Relaxed structures from a DFT study of interstitial O near the interface of amorphous SiO2 on amorphous InGaZnO4

They can include metastable forms and reference structures, such as a clean host or a free molecule. Learned potentials proposed many of the starting structures, and made any amorphous part.

A periodic cell (Ga20In20O151Si35Zn20), relaxed in r2SCAN:
246
Lattice="11 0 0 0 11 0 0 0 26.3236" pbc="T T T"
O 4.772 10.293 0.027
Si 9.322 10.069 0.115
O 7.63 9.961 0.172
O 9.771 0.542 0.441
O 6.731 1.886 0.407
O 1.544 7.479 0.508
Zn 8.849 2.139 0.605
O 4.653 3.746 0.566
Zn 0.453 5.78 0.586
Ga 6.289 0.15 0.726
O 2.177 2.506 0.717
O 2.125 10.439 0.795
In 5.405 5.792 0.928
O 9.545 6.022 0.982
O 6.632 7.471 1.157
O 9.994 9.027 1.189
In 8.623 7.557 1.901
Ga 0.916 8.695 1.908
Zn 2.996 3.873 1.977
In 1.907 0.998 2.184
O 9.029 3.239 2.173
O 1.06 4.727 2.19
O 6.065 10.756 2.483
O 4.299 5.39 2.675
Zn 4.638 9.343 2.712
Ga 10.682 3.603 2.844
O 2.726 8.432 2.823
O 10.964 7.456 3.086
O 0.745 10.225 3.119
O 5.992 2.824 3.155
O 0.422 1.991 3.274
O 3.525 10.909 3.301
O 3.126 2.523 3.432
Zn 7.853 2.47 3.459
O 8.16 8.521 3.679
Ga 5.546 4.489 3.786
Zn 3.665 6.97 3.755
O 7.007 5.611 3.903
Zn 0.802 5.888 3.912
Zn 7.407 10.261 3.865
In 5.043 1.175 3.997
Ga 2.261 9.83 4.134
O 8.554 0.808 4.212
O 5.143 8.188 4.274
O 10.357 4.512 4.483
In 10.645 0.591 4.626
In 9.958 8.163 4.787
O 2.421 6.117 4.948
Zn 6.826 7.377 4.897
Ga 2.57 2.201 5.172
O 6.161 10.848 5.273
O 1.756 0.546 5.351
In 8.397 4.918 5.354
O 4.764 4.569 5.451
O 7.287 3.128 5.56
O 2.661 8.989 5.686
O 10.586 9.828 5.756
O 4.278 1.867 5.888
O 8.581 6.939 5.853
Zn 5.035 9.272 5.993
O 0.181 6.97 6.082
In 7.934 1.212 6.332
O 10.127 1.839 6.282
O 1.855 3.549 6.261
Zn 10.863 3.64 6.302
Ga 3.167 4.962 6.321
Ga 1.896 7.492 6.474
Ga 5.639 3.476 6.719
O 6.186 7.897 7.008
In 1.97 10.47 7.21
O 9.436 4.742 7.257
O 8.171 10.48 7.448
O 3.019 6.388 7.46
Ga 9.971 6.607 7.486
Ga 4.498 0.945 7.645
O 6.145 1.784 7.596
Zn 10.035 9.79 7.631
O 4.244 10.118 7.583
O 6.574 4.859 7.68
O 3.985 3.812 7.872
Ga 7.494 8.818 7.91
O 2.719 1.238 8.105
O 1.514 8.621 8.107
Zn 10.376 1.64 8.317
O 9.191 8.104 8.285
O 8.512 2.183 8.411
Ga 2.358 2.992 8.425
Zn 5.654 6.546 8.467
O 0.306 10.971 8.463
Ga 7.982 3.999 8.569
O 0.54 3.239 8.766
O 0.314 6.167 8.759
Ga 6.894 1.38 9.357
In 2.194 7.069 9.371
O 4.282 7.63 9.603
O 6.841 9.215 9.599
O 5.026 0.738 9.68
Ga 10.774 4.688 9.659
In 4.751 9.621 9.73
Zn 4.872 3.652 9.799
O 6.703 3.216 9.908
O 8.94 4.898 9.887
Zn 0.9 9.728 10.017
O 3.07 2.926 10.222
O 6.509 6.442 10.397
O 4.236 5.314 10.479
O 2.799 5.482 10.61
O 2.835 10.127 10.756
O 7.672 0.683 10.864
In 8.38 9.637 10.933
O 10.313 10.419 10.898
In 3.189 1.091 11.067
O 1.329 8.085 11.102
Ga 8.034 5.895 11.197
Ga 4.969 6.83 11.341
O 0.372 4.97 11.381
O 9.726 2.546 11.456
Zn 2.044 3.918 11.567
O 9.039 7.361 11.688
In 7.687 2.64 11.799
Ga 10.583 0.972 11.876
O 1.286 1.741 11.999
O 4.8 8.584 12.065
O 5.651 2.528 12.321
In 0.153 6.935 12.378
O 7.613 4.662 12.526
Zn 10.336 3.924 12.679
In 2.702 8.936 12.732
O 7.608 9.532 12.869
O 3.584 1.141 13.147
O 4.571 5.824 13.069
O 2.474 4.181 13.449
O 2.163 6.899 13.407
O 9.953 0.125 13.457
Si 5.104 1.588 13.565
Zn 8.542 7.945 13.583
Ga 5.777 9.261 13.555
O 5.943 0.194 13.682
O 10.159 5.587 13.699
O 10.428 8.441 13.738
O 1.389 10.214 13.742
Zn 7.932 0.254 13.763
In 5.954 4.302 13.856
Si 3.112 5.65 13.857
O 8.201 2.156 14.038
In 1.877 2.11 14.064
O 10.826 2.767 14.179
Si 10.862 9.939 14.165
O 6.665 7.791 14.391
O 4.085 9.242 14.522
O 5.135 2.618 14.78
Si 9.439 2.604 15.019
Si 9.728 5.513 15.255
O 6.359 5.347 15.52
O 3.42 5.641 15.456
O 8.646 6.715 15.509
O 9.057 4.08 15.588
Si 6.988 6.784 15.638
O 10.415 10.091 15.735
O 2.083 2.101 16.039
Si 4.042 9.732 16.083
O 0.038 5.721 16.155
O 9.704 1.596 16.251
O 5.389 10.603 16.284
O 2.742 10.592 16.479
O 7.909 10.779 16.469
Si 9.513 0.045 16.671
Si 3.592 5.128 16.989
O 6.593 7.474 17.038
O 4.419 3.765 17.07
O 4.158 8.512 17.124
Si 6.522 0.196 17.247
Si 2.47 1.051 17.17
O 6.326 1.796 17.392
O 2.098 4.945 17.616
Si 0.595 5.532 17.646
Si 4.984 2.551 17.941
O 4.425 6.143 17.948
Si 5.209 7.544 17.878
O 3.802 1.447 18.025
O 9.92 10.79 18.204
O 1.279 0.941 18.259
O 0.607 7.02 18.294
O 10.598 4.579 18.506
O 6.473 10.547 18.732
Si 10.919 0.73 19.074
O 10.078 2.095 19.302
O 5.699 8.1 19.331
O 5.392 3.112 19.415
O 2.631 8.143 19.626
Si 1.194 7.401 19.735
Si 10.345 3.606 19.771
Si 5.873 9.622 19.907
O 3.129 3.97 20.417
O 4.361 10.005 20.369
O 0.26 0.047 20.489
O 0.194 8.405 20.517
O 1.401 6.04 20.57
O 0.658 3.539 20.697
Si 4.714 3.855 20.662
O 9.119 4.145 20.71
O 5.23 5.382 20.86
Si 3.351 8.862 20.895
Si 1.804 4.575 21.087
O 6.755 9.767 21.247
Si 0.618 9.738 21.35
O 2.191 9.617 21.731
O 4.066 7.692 21.78
O 4.982 3.021 22.021
Si 5.02 6.421 22.08
Si 8.834 3.967 22.293
O 6.502 6.947 22.408
O 7.556 3.024 22.537
O 1.96 4.71 22.683
O 10.837 9.813 22.741
Si 6.763 10.355 22.777
O 6.083 0.823 22.857
O 8.913 8.029 22.86
Si 6.12 2.422 22.992
O 10.172 3.417 23.009
O 8.547 5.399 23.064
O 8.341 10.596 23.116
Si 7.857 6.88 23.239
O 4.398 5.576 23.348
Si 9.443 9.466 23.428
O 6.092 9.35 23.827
Si 2.945 5.06 23.898
O 5.785 2.871 24.517
Si 10.585 3.424 24.581
O 2.365 6.342 24.719
O 0.759 2.341 24.813
O 2.991 3.695 24.786
O 7.568 6.925 24.844
O 9.71 9.405 25.011
O 3.014 0.922 25.11
O 2.842 9.078 25.066
O 10.917 4.916 25.175
O 9.15 3.15 25.33
Si 2.268 2.365 25.423
In 8.71 5.252 25.622
In 6.174 8.454 25.641
Si 2.752 7.571 25.705
Si 3.168 10.472 25.881
Si 5.956 3.203 26.09
O 4.303 7.273 26.192
O 6.885 4.543 26.311

A periodic cell (Ga20In20O151Si35Zn20), relaxed in r2SCAN:
246
Lattice="11 0 0 0 11 0 0 0 26.3236" pbc="T T T"
O 4.768 10.292 0.034
Si 9.32 10.071 0.115
O 7.629 9.963 0.172
O 9.77 0.543 0.442
O 6.728 1.887 0.405
O 1.545 7.478 0.509
Zn 8.846 2.141 0.605
O 4.651 3.748 0.565
Zn 0.453 5.78 0.585
Ga 6.287 0.15 0.725
O 2.175 2.505 0.716
O 2.119 10.436 0.795
In 5.406 5.793 0.931
O 9.546 6.022 0.985
O 6.633 7.472 1.158
O 9.994 9.028 1.188
In 8.625 7.558 1.902
Ga 0.918 8.698 1.906
Zn 2.997 3.874 1.975
In 1.906 0.999 2.184
O 9.029 3.241 2.173
O 1.062 4.728 2.189
O 6.066 10.758 2.484
O 4.299 5.392 2.676
Zn 4.638 9.345 2.709
Ga 10.683 3.605 2.843
O 2.727 8.435 2.822
O 10.964 7.459 3.086
O 0.745 10.227 3.12
O 5.993 2.826 3.155
O 0.423 1.994 3.275
O 3.525 10.911 3.299
O 3.127 2.524 3.431
Zn 7.854 2.473 3.459
O 8.161 8.524 3.68
Ga 5.547 4.492 3.786
Zn 3.666 6.972 3.755
O 7.008 5.614 3.902
Zn 0.803 5.891 3.91
Zn 7.408 10.263 3.865
In 5.043 1.177 3.995
Ga 2.262 9.832 4.133
O 8.555 0.811 4.212
O 5.143 8.19 4.273
O 10.358 4.515 4.482
In 10.646 0.593 4.626
In 9.959 8.166 4.787
O 2.421 6.119 4.948
Zn 6.827 7.379 4.896
Ga 2.571 2.204 5.171
O 6.162 10.851 5.273
O 1.757 0.549 5.35
In 8.399 4.921 5.353
O 4.764 4.572 5.451
O 7.288 3.131 5.56
O 2.66 8.991 5.686
O 10.586 9.831 5.757
O 4.278 1.87 5.887
O 8.582 6.942 5.853
Zn 5.035 9.274 5.992
O 0.181 6.973 6.083
In 7.935 1.214 6.331
O 10.128 1.842 6.282
O 1.856 3.551 6.26
Zn 10.864 3.643 6.3
Ga 3.167 4.964 6.32
Ga 1.897 7.494 6.474
Ga 5.64 3.478 6.718
O 6.186 7.899 7.007
In 1.97 10.472 7.209
O 9.437 4.745 7.256
O 8.17 10.483 7.45
O 3.019 6.389 7.459
Ga 9.971 6.61 7.486
Ga 4.499 0.947 7.643
O 6.146 1.786 7.594
Zn 10.034 9.793 7.632
O 4.245 10.12 7.581
O 6.574 4.86 7.68
O 3.985 3.815 7.871
Ga 7.494 8.82 7.909
O 2.721 1.239 8.104
O 1.516 8.623 8.108
Zn 10.377 1.643 8.316
O 9.191 8.107 8.285
O 8.513 2.185 8.41
Ga 2.359 2.994 8.424
Zn 5.655 6.548 8.467
O 0.307 10.974 8.463
Ga 7.983 4 8.568
O 0.541 3.241 8.765
O 0.314 6.169 8.76
Ga 6.896 1.381 9.355
In 2.196 7.07 9.37
O 4.284 7.63 9.603
O 6.841 9.213 9.598
O 5.028 0.738 9.678
Ga 10.775 4.69 9.659
In 4.751 9.621 9.728
Zn 4.873 3.653 9.798
O 6.704 3.216 9.907
O 8.941 4.898 9.887
Zn 0.902 9.727 10.015
O 3.072 2.926 10.221
O 6.509 6.441 10.398
O 4.235 5.314 10.48
O 2.798 5.481 10.61
O 2.837 10.126 10.755
O 7.674 0.682 10.862
In 8.381 9.636 10.93
O 10.314 10.417 10.897
In 3.191 1.091 11.065
O 1.331 8.085 11.103
Ga 8.035 5.895 11.197
Ga 4.969 6.83 11.342
O 0.373 4.969 11.382
O 9.728 2.545 11.455
Zn 2.045 3.916 11.566
O 9.04 7.36 11.687
In 7.689 2.64 11.798
Ga 10.584 0.97 11.874
O 1.287 1.74 11.997
O 4.8 8.582 12.066
O 5.653 2.526 12.32
In 0.155 6.934 12.378
O 7.614 4.661 12.526
Zn 10.337 3.922 12.679
In 2.703 8.935 12.732
O 7.608 9.531 12.866
O 3.586 1.14 13.145
O 4.573 5.823 13.07
O 2.475 4.179 13.449
O 2.164 6.898 13.407
O 9.954 0.124 13.456
Si 5.106 1.587 13.564
Zn 8.544 7.945 13.581
Ga 5.778 9.259 13.555
O 5.944 0.193 13.682
O 10.159 5.586 13.699
O 10.429 8.44 13.737
O 1.39 10.213 13.742
Zn 7.934 0.253 13.759
In 5.956 4.301 13.857
Si 3.114 5.648 13.857
O 8.202 2.154 14.037
In 1.879 2.108 14.062
O 10.827 2.766 14.179
Si 10.863 9.938 14.165
O 6.669 7.791 14.392
O 4.086 9.24 14.524
O 5.136 2.617 14.779
Si 9.44 2.602 15.019
Si 9.729 5.511 15.255
O 6.361 5.347 15.52
O 3.421 5.639 15.457
O 8.648 6.713 15.512
O 9.057 4.079 15.587
Si 6.991 6.783 15.639
O 10.414 10.089 15.734
O 2.088 2.1 16.036
Si 4.043 9.73 16.085
O 0.041 5.716 16.154
O 9.703 1.594 16.251
O 5.389 10.603 16.286
O 2.742 10.59 16.48
O 7.909 10.777 16.474
Si 9.512 0.043 16.672
Si 3.593 5.127 16.989
O 6.596 7.475 17.039
O 4.418 3.763 17.071
O 4.16 8.511 17.127
Si 2.471 1.05 17.169
Si 6.522 0.195 17.25
O 6.326 1.795 17.395
O 2.1 4.948 17.619
Si 0.595 5.53 17.646
Si 4.984 2.55 17.943
O 4.429 6.141 17.948
Si 5.211 7.542 17.88
O 3.801 1.445 18.026
O 9.923 10.788 18.204
O 1.278 0.944 18.255
O 0.599 7.018 18.295
O 10.599 4.574 18.504
O 6.469 10.545 18.735
Si 10.92 0.73 19.073
O 10.076 2.093 19.302
O 5.7 8.097 19.333
O 5.389 3.111 19.417
O 2.624 8.134 19.628
Si 1.183 7.4 19.737
Si 10.346 3.603 19.771
Si 5.869 9.62 19.91
O 3.131 3.989 20.416
O 4.354 9.999 20.366
O 0.267 0.05 20.488
O 0.186 8.409 20.514
O 1.38 6.04 20.577
O 0.661 3.533 20.695
Si 4.713 3.858 20.663
O 9.121 4.145 20.709
O 5.243 5.38 20.864
Si 3.345 8.855 20.895
Si 1.799 4.577 21.088
Si 0.615 9.74 21.349
O 6.747 9.767 21.252
O 2.187 9.61 21.733
O 4.062 7.686 21.779
O 4.973 3.019 22.022
Si 5.021 6.419 22.083
Si 8.831 3.967 22.291
O 6.499 6.953 22.416
O 7.549 3.029 22.532
O 1.957 4.709 22.684
O 10.832 9.82 22.738
Si 6.757 10.357 22.781
O 6.079 0.826 22.858
O 8.912 8.031 22.86
Si 6.115 2.425 22.991
O 10.167 3.415 23.009
O 8.546 5.401 23.06
O 8.335 10.597 23.118
Si 7.858 6.881 23.24
O 4.397 5.573 23.347
Si 9.44 9.469 23.428
O 6.085 9.355 23.833
Si 2.944 5.057 23.898
O 5.785 2.876 24.516
Si 10.582 3.423 24.581
O 2.366 6.338 24.721
O 0.756 2.34 24.812
O 2.989 3.691 24.784
O 7.572 6.926 24.846
O 9.71 9.408 25.01
O 3.01 0.919 25.111
O 2.841 9.076 25.067
O 10.914 4.915 25.175
O 9.147 3.15 25.33
Si 2.265 2.363 25.423
In 8.71 5.252 25.625
In 6.175 8.453 25.643
Si 2.752 7.569 25.706
Si 3.165 10.47 25.882
Si 5.954 3.205 26.09
O 4.303 7.272 26.192
O 6.885 4.544 26.314

A periodic cell (Ga20In20O151Si35Zn20), relaxed in r2SCAN:
246
Lattice="11 0 0 0 11 0 0 0 26.3236" pbc="T T T"
O 4.771 10.301 0.047
Si 9.331 10.082 0.109
O 7.639 9.973 0.175
O 9.78 0.553 0.446
O 6.74 1.895 0.423
O 1.555 7.483 0.516
Zn 8.857 2.151 0.621
O 4.656 3.751 0.576
Zn 0.46 5.786 0.585
Ga 6.295 0.158 0.734
O 2.173 2.51 0.726
O 2.123 10.439 0.808
In 5.417 5.801 0.933
O 9.555 6.032 0.986
O 6.652 7.475 1.157
O 10.011 9.037 1.177
In 8.643 7.571 1.908
Ga 0.927 8.718 1.907
Zn 3.01 3.885 1.978
In 1.911 1.008 2.195
O 9.053 3.247 2.188
O 1.075 4.74 2.192
O 6.065 10.778 2.493
O 4.315 5.408 2.68
Zn 4.631 9.374 2.71
O 2.723 8.456 2.831
Ga 10.702 3.621 2.863
O 10.967 7.476 3.088
O 0.746 10.248 3.133
O 6.009 2.844 3.163
O 0.455 2.018 3.314
O 3.523 10.93 3.327
O 3.146 2.539 3.437
Zn 7.868 2.499 3.478
O 8.173 8.551 3.676
Ga 5.57 4.514 3.786
Zn 3.675 6.993 3.752
O 7.031 5.635 3.901
Zn 0.818 5.913 3.908
Zn 7.418 10.29 3.865
In 5.046 1.205 4.009
O 8.565 0.833 4.225
Ga 2.256 9.844 4.151
O 5.148 8.217 4.262
O 10.38 4.536 4.499
In 10.651 0.614 4.647
In 9.97 8.179 4.795
O 2.433 6.134 4.938
Zn 6.843 7.406 4.88
Ga 2.565 2.212 5.167
O 6.177 10.887 5.279
O 1.756 0.561 5.389
O 4.784 4.585 5.448
In 8.418 4.95 5.371
O 7.306 3.163 5.571
O 2.656 9.007 5.703
O 10.566 9.851 5.763
O 4.26 1.881 5.908
O 8.601 6.965 5.853
Zn 5.045 9.309 5.973
O 0.205 7.003 6.105
In 7.94 1.242 6.345
O 10.126 1.87 6.296
O 1.882 3.561 6.275
Zn 10.887 3.665 6.328
Ga 3.176 4.985 6.289
Ga 1.905 7.529 6.527
Ga 5.656 3.525 6.742
O 6.227 7.938 6.941
In 2.008 10.491 7.248
O 9.466 4.778 7.275
O 3.024 6.387 7.452
Ga 10.026 6.623 7.517
O 8.166 10.517 7.489
Ga 4.52 0.961 7.646
O 6.148 1.83 7.587
Zn 10.039 9.841 7.639
O 4.253 10.14 7.566
O 6.615 4.928 7.655
O 4.027 3.91 7.89
Ga 7.529 8.828 7.882
O 2.762 1.266 8.207
O 1.589 8.623 8.173
Zn 10.382 1.676 8.325
O 9.232 8.127 8.28
O 8.51 2.232 8.43
Ga 2.413 3.045 8.434
Zn 5.681 6.609 8.386
O 0.327 0.004 8.457
Ga 7.991 4.041 8.577
O 0.575 3.261 8.74
O 0.381 6.155 8.786
Ga 6.846 1.446 9.361
In 2.313 6.956 9.418
O 4.37 7.614 9.495
O 6.852 9.061 9.595
O 5.06 0.696 9.664
Ga 10.8 4.674 9.68
In 4.775 9.591 9.741
O 6.639 3.287 9.895
Zn 4.859 4.12 9.864
O 8.96 4.932 9.898
Zn 0.929 9.635 9.948
O 3.14 3.059 10.226
O 6.283 6.086 10.454
O 3.511 5.542 10.605
O 2.856 10.136 10.735
O 7.722 0.677 10.793
In 3.173 1.149 10.918
In 8.369 9.597 10.9
O 10.324 10.303 10.852
O 1.403 8.016 11.056
Ga 7.938 5.837 11.21
O 0.542 5.007 11.347
O 9.797 2.562 11.361
Ga 4.782 6.697 11.384
Zn 2.35 4.26 11.546
Ga 10.567 0.921 11.734
In 7.761 2.641 11.71
O 8.937 7.325 11.656
O 1.275 1.59 11.882
O 4.747 8.483 12.053
O 5.776 2.423 12.339
In 0.06 7.012 12.292
Zn 10.526 3.89 12.622
O 7.78 4.59 12.56
In 2.664 9.125 12.723
O 7.545 9.483 12.809
O 3.62 1.043 13.007
O 4.83 5.387 13.063
O 2.784 6.611 13.106
O 9.844 0.183 13.356
Si 5.106 1.504 13.519
O 2.56 3.968 13.457
Ga 5.733 9.186 13.526
O 10.262 5.575 13.642
Zn 8.486 7.941 13.572
O 10.342 8.557 13.621
O 5.921 0.101 13.707
Zn 7.864 0.257 13.677
O 1.708 7.414 13.714
O 1.298 10.418 13.76
In 1.832 1.832 13.947
Si 3.419 5.285 13.9
O 8.146 2.192 14.028
In 6.297 4.028 14.007
O 10.832 2.703 14.127
Si 10.764 10.032 14.106
O 6.606 7.744 14.406
O 4.035 9.249 14.499
O 5.119 2.491 14.775
Si 9.442 2.598 14.963
Si 9.777 5.515 15.177
O 8.665 6.711 15.393
O 9.077 4.093 15.498
O 3.495 5.54 15.479
O 6.424 5.277 15.575
Si 7.007 6.737 15.63
O 10.329 10.132 15.674
O 2.135 1.965 15.922
O 0.036 5.704 16.147
Si 4.016 9.662 16.084
O 9.651 1.618 16.228
O 5.341 10.557 16.313
O 2.704 10.471 16.542
O 7.864 10.771 16.464
Si 9.456 0.068 16.651
Si 3.613 5.07 17.032
Si 2.451 0.981 17.128
O 4.403 3.692 17.102
O 6.648 7.412 17.051
O 4.189 8.396 17.062
Si 6.484 0.158 17.253
O 6.294 1.754 17.417
O 2.101 4.942 17.62
Si 0.588 5.511 17.637
Si 5.248 7.481 17.871
O 3.76 1.378 18.025
Si 4.946 2.476 17.978
O 4.471 6.075 17.976
O 1.228 0.969 18.188
O 9.889 10.793 18.174
O 0.575 6.995 18.291
O 10.602 4.544 18.496
O 6.466 10.511 18.739
Si 10.9 0.724 19.041
O 10.055 2.078 19.313
O 5.704 8.065 19.323
O 5.345 3.036 19.455
O 2.605 8.103 19.613
Si 1.158 7.38 19.731
Si 10.34 3.588 19.773
Si 5.861 9.585 19.908
O 4.341 9.961 20.35
O 0.284 0.028 20.439
O 3.12 4.002 20.432
O 0.163 8.395 20.502
O 1.345 6.029 20.586
O 0.653 3.516 20.702
Si 4.697 3.83 20.685
O 9.116 4.138 20.709
O 5.266 5.341 20.873
Si 3.331 8.82 20.879
Si 1.779 4.572 21.102
Si 0.606 9.728 21.325
O 6.727 9.744 21.256
O 2.175 9.577 21.719
O 4.053 7.65 21.757
O 4.942 3.006 22.055
Si 5.024 6.396 22.077
Si 8.82 3.963 22.291
O 6.493 6.949 22.417
O 7.53 3.032 22.532
O 1.94 4.708 22.697
O 10.818 9.833 22.71
Si 6.745 10.349 22.779
O 6.07 0.819 22.857
O 8.909 8.032 22.86
Si 6.104 2.417 23.004
O 10.153 3.408 23.014
O 8.542 5.401 23.055
O 8.323 10.596 23.108
Si 7.856 6.88 23.238
O 4.393 5.56 23.345
Si 9.436 9.475 23.417
O 6.078 9.352 23.839
Si 2.939 5.056 23.903
O 5.786 2.86 24.533
Si 10.578 3.426 24.584
O 2.373 6.343 24.726
O 0.754 2.345 24.818
O 2.987 3.694 24.795
O 7.574 6.926 24.844
O 9.715 9.429 24.998
O 3.008 0.922 25.122
O 2.846 9.082 25.076
O 10.915 4.92 25.172
O 9.148 3.157 25.342
Si 2.262 2.366 25.432
In 8.714 5.26 25.63
In 6.186 8.457 25.649
Si 2.76 7.573 25.712
Si 3.168 10.474 25.893
Si 5.959 3.206 26.102
O 4.312 7.278 26.197
O 6.887 4.548 26.315

A periodic cell (Ga20In20O151Si35Zn20), relaxed in r2SCAN:
246
Lattice="11 0 0 0 11 0 0 0 26.3236" pbc="T T T"
Si 9.326 10.082 0.105
O 4.76 10.301 0.06
O 7.634 9.97 0.175
O 9.774 0.553 0.445
O 6.736 1.893 0.435
O 1.55 7.484 0.521
Zn 8.853 2.151 0.624
O 4.647 3.747 0.581
Zn 0.454 5.788 0.582
Ga 6.291 0.155 0.736
O 2.161 2.514 0.728
O 2.111 10.439 0.814
In 5.408 5.8 0.928
O 9.55 6.031 0.991
O 6.646 7.472 1.157
O 10.007 9.037 1.173
In 8.638 7.573 1.909
Ga 0.922 8.726 1.907
Zn 3.004 3.888 1.978
In 1.904 1.012 2.198
O 9.052 3.248 2.192
O 1.07 4.745 2.194
O 6.061 10.78 2.497
O 4.312 5.414 2.679
Zn 4.622 9.382 2.71
O 2.716 8.464 2.837
Ga 10.698 3.627 2.868
O 10.961 7.485 3.09
O 0.739 10.255 3.139
O 6.008 2.851 3.165
O 0.455 2.027 3.324
O 3.516 10.937 3.333
O 3.145 2.545 3.44
Zn 7.866 2.503 3.483
Zn 3.671 6.998 3.748
O 8.166 8.553 3.678
Ga 5.571 4.522 3.783
O 7.033 5.64 3.904
Zn 0.812 5.921 3.904
Zn 7.414 10.295 3.869
In 5.044 1.212 4.01
O 8.56 0.838 4.231
Ga 2.249 9.851 4.158
O 5.14 8.225 4.264
O 10.377 4.544 4.505
In 10.647 0.62 4.654
In 9.964 8.187 4.797
O 2.427 6.145 4.937
Zn 6.838 7.41 4.877
Ga 2.565 2.218 5.168
O 6.173 10.895 5.284
O 1.754 0.57 5.398
O 4.785 4.6 5.444
In 8.414 4.953 5.381
O 7.302 3.168 5.573
O 2.643 9.017 5.714
O 10.553 9.858 5.769
O 4.263 1.895 5.913
O 8.597 6.969 5.86
Zn 5.042 9.319 5.971
O 0.197 7.01 6.109
O 10.117 1.882 6.295
O 1.887 3.569 6.281
Zn 10.886 3.673 6.332
Ga 3.178 5 6.283
In 7.934 1.249 6.353
Ga 1.895 7.537 6.527
Ga 5.651 3.531 6.738
O 6.22 7.946 6.94
O 9.464 4.783 7.291
In 2.014 10.501 7.259
O 3.009 6.397 7.454
Ga 10.009 6.635 7.514
O 8.157 10.525 7.501
O 6.151 1.845 7.6
Zn 10.036 9.855 7.649
O 4.252 10.148 7.566
Ga 4.531 0.967 7.652
O 6.61 4.935 7.657
O 4.032 3.939 7.884
Ga 7.526 8.832 7.882
O 2.773 1.281 8.217
O 1.572 8.631 8.19
Zn 10.382 1.681 8.32
O 9.227 8.14 8.28
O 8.511 2.233 8.441
Ga 2.417 3.065 8.409
Zn 5.65 6.614 8.362
O 0.333 0.018 8.45
Ga 7.971 4.037 8.595
O 0.574 3.269 8.722
O 0.349 6.176 8.804
Ga 6.856 1.46 9.388
In 2.28 6.969 9.42
O 4.349 7.626 9.485
O 6.853 9.045 9.6
O 5.068 0.698 9.666
Ga 10.765 4.668 9.651
In 4.79 9.597 9.746
O 6.644 3.292 9.91
Zn 4.872 4.155 9.86
O 8.931 4.936 9.916
Zn 0.922 9.624 9.958
O 3.163 3.08 10.198
O 6.214 6.049 10.454
O 3.433 5.589 10.619
O 2.843 10.145 10.688
O 7.698 0.684 10.838
O 10.304 10.3 10.807
In 3.166 1.163 10.874
In 8.355 9.601 10.909
O 1.414 8.011 11.132
Ga 7.886 5.836 11.217
O 0.518 4.959 11.314
O 9.766 2.548 11.375
Ga 4.732 6.748 11.355
Zn 2.335 4.232 11.51
Ga 10.552 0.906 11.716
O 8.919 7.304 11.658
In 7.734 2.658 11.792
O 1.266 1.568 11.85
O 4.804 8.538 12.009
O 5.697 2.498 12.316
In 0.05 6.926 12.256
Zn 10.589 3.828 12.621
O 7.604 4.633 12.579
In 2.728 9.222 12.683
O 7.603 9.461 12.845
O 3.625 0.993 12.961
O 4.528 5.636 13.088
O 9.888 0.103 13.326
O 2.534 3.89 13.405
O 1.923 6.36 13.422
Si 5.094 1.509 13.49
Ga 5.773 9.21 13.523
O 5.975 0.147 13.632
O 10.19 5.518 13.61
Zn 8.542 7.911 13.591
O 10.465 8.469 13.615
Zn 7.916 0.236 13.682
O 1.335 10.431 13.784
In 1.838 1.768 13.943
In 5.989 4.168 13.905
Si 3.133 5.323 13.918
O 8.198 2.141 13.995
O 2.497 7.6 13.978
O 10.858 2.666 14.131
Si 10.813 9.975 14.097
O 6.614 7.752 14.406
O 4.119 9.411 14.479
O 5.061 2.497 14.745
Si 9.457 2.564 14.956
Si 9.758 5.468 15.165
O 8.655 6.676 15.38
O 9.089 4.044 15.52
O 6.378 5.277 15.523
O 3.405 5.435 15.488
Si 6.992 6.722 15.612
O 10.312 10.059 15.647
O 2.166 1.97 15.914
O 0.033 5.681 16.12
Si 4.062 9.719 16.074
O 9.693 1.567 16.205
O 5.373 10.623 16.334
O 7.889 10.76 16.5
Si 9.488 0.026 16.642
O 2.732 10.487 16.558
Si 3.574 5.048 17.05
O 4.238 8.419 17.004
Si 2.482 1 17.133
O 4.425 3.707 17.141
O 6.657 7.359 17.056
Si 6.52 0.185 17.285
O 6.339 1.784 17.449
Si 0.562 5.494 17.625
O 2.068 4.902 17.656
Si 5.243 7.481 17.846
O 3.791 1.388 18.033
Si 4.976 2.487 18.003
O 4.414 6.104 17.954
O 1.26 1.004 18.196
O 9.956 10.764 18.156
O 0.561 6.983 18.271
O 10.557 4.546 18.484
O 6.481 10.528 18.766
Si 10.928 0.727 19.032
O 10.055 2.066 19.297
O 5.693 8.072 19.299
O 5.358 3.029 19.489
O 2.593 8.108 19.589
Si 1.147 7.38 19.707
Si 10.32 3.58 19.76
Si 5.851 9.584 19.905
O 4.329 9.961 20.338
O 0.302 0.035 20.435
O 3.114 4 20.438
O 0.152 8.399 20.477
O 1.343 6.037 20.575
O 0.639 3.528 20.683
Si 4.69 3.827 20.703
O 9.095 4.113 20.705
O 5.262 5.338 20.88
Si 3.32 8.816 20.861
Si 1.768 4.578 21.092
Si 0.599 9.723 21.312
O 6.704 9.723 21.265
O 4.045 7.647 21.738
O 2.164 9.559 21.714
O 4.923 3.01 22.078
Si 5.013 6.397 22.076
Si 8.806 3.952 22.288
O 6.479 6.952 22.426
O 7.518 3.022 22.541
O 1.922 4.713 22.691
O 10.801 9.829 22.692
Si 6.728 10.34 22.781
O 6.054 0.812 22.855
O 8.9 8.025 22.86
Si 6.09 2.409 23.013
O 10.142 3.403 23.013
O 8.529 5.393 23.045
O 8.306 10.588 23.107
Si 7.847 6.872 23.236
O 4.374 5.567 23.344
Si 9.425 9.472 23.41
O 6.059 9.352 23.849
Si 2.921 5.059 23.898
O 5.778 2.845 24.545
Si 10.567 3.425 24.582
O 2.357 6.346 24.727
O 0.744 2.344 24.819
O 2.973 3.699 24.794
O 7.57 6.919 24.845
O 9.711 9.433 24.992
O 2.999 0.924 25.129
O 2.837 9.085 25.081
O 10.904 4.919 25.172
O 9.138 3.155 25.343
Si 2.252 2.369 25.433
In 8.706 5.257 25.635
Si 2.751 7.573 25.712
In 6.182 8.452 25.651
Si 3.159 10.476 25.899
Si 5.952 3.201 26.111
O 4.304 7.276 26.194
O 6.879 4.545 26.319
